Calculated properties

PBE+D3(BJ) gives Cd2SnZnO4 (Amm2) a formation energy of -1.07 eV/atom.